PBEsol gives a neutral C vacancy (site 5 of 5) in TaNbC2 (space group P-1) (32-atom cell) a DOS within ~0.4 eV of EF of 0.349 states/eV per atom.

PBEsol predicts that Zr6FeAs2 (space group #189) has a DOS within ~0.4 eV of EF of 0.892 states/eV per atom, a Hill-averaged shear modulus GH of 65.75 GPa, an E_VRH of 169.7 GPa, a C11 of 218.0 GPa, a C12 of 88.55 GPa and a C13 of 101.8 GPa.

r2SCAN gives a Cd_{Au} center (site 2 of 2) in MgAu6Ag (space group #187) (1 in 18) (remark: doubtful) a DOS within ~0.4 eV of EF of 0.308 states/eV per atom.

PBEsol gives an In_{Pd}^{×} center (site 3 of 3) in Ba2Pd4InSn3 (space group #115) (30-atom cell) a DOS within ~0.4 eV of EF of 0.555 states/eV per atom.

r2SCAN predicts that a V_{Co}^{×} center in YbCoIn5 (space group #123) (28-atom cell) (remark: doubtful: the average over energy may be far from the value at the Fermi level itself, and can even change the other way) has a DOS within ~0.4 eV of EF of 1.395 states/eV per atom.

r2SCAN predicts that Sc5GeSe5 (space group #12) has a DOS within ~0.4 eV of EF of 0.242 states/eV per atom, a Hill-averaged shear modulus GH of 50.34 GPa, an E_VRH of 122.7 GPa, a polycrystalline Poisson's ratio ν (Hill average) of 0.219, a longitudinal sound velocity vl (polycrystalline) of 5.439 km s⁻¹ and a polycrystalline shear wave velocity of 3.263 km s⁻¹.

r2SCAN+SOC predicts that Hf substituting for Nb (site 2 of 2) in Ta2Nb2TiC5 (space group R3m) (1 in 8) has a DOS within ~0.4 eV of EF of 0.309 states/eV per atom.

LDA predicts that Hf2NbC3 (space group #164) has a DOS within ~0.4 eV of EF of 0.257 states/eV per atom.

PBEsol gives a Sn_{Ti} center in NiAs-type TiSe (space group #194) (1 in 18) a DOS within ~0.4 eV of EF of 0.678 states/eV per atom.

PBEsol predicts that a Ga_{Si} center in YbOs2Si2 (space group #139) (1 in 10) has a DOS within ~0.4 eV of EF of 0.517 states/eV per atom.

MVS predicts that Ba6Sn3Al2In (space group #8) has a DOS within ~0.4 eV of EF of 0.606 states/eV per atom.

r2SCAN+SOC gives Si substituting for Al (site 2 of 2) in Zr8Al4CN3 (space group P-3m1) (1 in 12) a DOS within ~0.4 eV of EF of 0.357 states/eV per atom.